Calculated properties

BaCr₂Bi₂O in P4/mmm | PBEsol | density of states within about 0.2 eV of the Fermi energy: 0.770 states/eV per atom | spin polarisation of the electronic states near the Fermi level: 60.69 % | maximum spin magnetic moment on a single atom: 2.784 μ_B
CdPbBi₂ in P4̄m2, in the CdGeBi₂ lattice | PBE | density of states within about 0.2 eV of the Fermi energy: 0.556 states/eV per atom
FePtNi₆ in P4/mmm, -0.75% axial strain in the [001] direction | PBE | density of states within about 0.2 eV of the Fermi energy: 1.264 states/eV per atom | spin polarisation of the electronic states near the Fermi level: -66.42 % | maximum spin magnetic moment on a single atom: 2.867 μ_B | total energy per atom referenced to zero strain: 0.332 meV per atom | uniaxial stress (+ tensile, − compressive): -1.154 GPa
L11 PtCu in R3̄m, under biaxial strain of +2% in the (0001) plane | PBE | density of states within about 0.2 eV of the Fermi energy: 0.486 states/eV per atom | average vF: 6.539 10⁵ m/s | mean in-plane normal stress in the tension-positive convention: 6.098 GPa
Hf2S3Te in P3m1 | PBE+D3(BJ) | density of states within about 0.2 eV of the Fermi energy: 0.408 states/eV per atom
rock salt TaC | PBEsol | density of states within about 0.2 eV of the Fermi energy: 0.313 states/eV per atom | average vF: 9.602 10⁵ m/s
ZnSbBiSe in P4/nmm, at 3 GPa | PBEsol | density of states within about 0.2 eV of the Fermi energy: 0.239 states/eV per atom
HfTiCr2N4 in P2/m | SCAN (remark: doubtful) | density of states within about 0.2 eV of the Fermi energy: 0.201 states/eV per atom | spin polarisation of the electronic states near the Fermi level: -91.14 % | maximum spin magnetic moment on a single atom: 2.448 μ_B
CuCdS₂ in P4̄m2, in the CuZnS₂ lattice | PBE | density of states within about 0.2 eV of the Fermi energy: 0.654 states/eV per atom | average vF: 3.520 10⁵ m/s
Na₃Bi₂ in C2/c, +2.4% axial strain in the [100] direction | PBE+D3(BJ) (remark: doubtful) | density of states within about 0.2 eV of the Fermi energy: 0.301 states/eV per atom
BaRuBi2 in I4/mmm | LDA (remark: doubtful) | density of states within about 0.2 eV of the Fermi energy: 0.462 states/eV per atom
CoPtPdRu in Pmmm, on the lattice of CoPtPdNi | PBEsol | density of states within about 0.2 eV of the Fermi energy: 1.630 states/eV per atom | average vF: 3.002 10⁵ m/s | spin polarisation of the electronic states near the Fermi level: -13.45 % | maximum spin magnetic moment on a single atom: 1.495 μ_B
HfZrTi₂Si₄ in Pmmm, at 5 GPa | PBEsol | density of states within about 0.2 eV of the Fermi energy: 0.532 states/eV per atom
GePb₄C in Cm | PBEsol | density of states within about 0.2 eV of the Fermi energy: 0.347 states/eV per atom
Pt3Cd3In2 in Pmm2 | LDA | density of states within about 0.2 eV of the Fermi energy: 0.353 states/eV per atom
Hf2NbO6 in P-3m1, -1.5% biaxial strain in the (0001) plane | PBEsol | density of states within about 0.2 eV of the Fermi energy: 0.614 states/eV per atom | total energy per atom referenced to zero strain: 4.214 meV per atom | mean in-plane normal stress in the tension-positive convention: -4.669 GPa
InTaCSn in P3m1, at 0.5 GPa | r2SCAN | density of states within about 0.2 eV of the Fermi energy: 0.412 states/eV per atom | average vF: 3.859 10⁵ m/s
Hf₂Ta₃C₅ in R3̄m, under biaxial strain of +2% in the (0001) plane | r2SCAN | density of states within about 0.2 eV of the Fermi energy: 0.258 states/eV per atom
Hf₂Nb₃N₅ in R3̄m, in the Hf₂Zr₃N₅ lattice | PBEsol (remark: doubtful) | density of states within about 0.2 eV of the Fermi energy: 0.421 states/eV per atom
L12 Pt₃Sn in Pm3̄m, at 7.5 GPa | PBEsol | density of states within about 0.2 eV of the Fermi energy: 0.294 states/eV per atom | average vF: 3.209 10⁵ m/s
ScHfCu₂ in P4/mmm, +1% axial strain in the [100] direction | AM05 | density of states within about 0.2 eV of the Fermi energy: 1.117 states/eV per atom
MgB₂Ge₂ in Pnnm | PBEsol (remark: doubtful) | density of states within about 0.2 eV of the Fermi energy: 0.143 states/eV per atom
MoVS₄ in P6̄m2 | r2SCAN | density of states within about 0.2 eV of the Fermi energy: 0.122 states/eV per atom | spin polarisation of the electronic states near the Fermi level: -57.42 % | maximum spin magnetic moment on a single atom: 0.998 μ_B
ZrPdGe2Si2 in C2 | PBE | density of states within about 0.2 eV of the Fermi energy: 0.502 states/eV per atom